fluorite CeO<sub>2</sub>, uniaxially strained by +0.8% along [110] by PET-OMat-S (machine-learned potential) => strain-induced change in total energy 0.411 meV atom⁻¹, stress along the uniaxial loading direction (positive for tension) 1.205 GPa
GaAlP2 (space group P3m1) by LDA => mean atomic volume 19.8 A^3/atom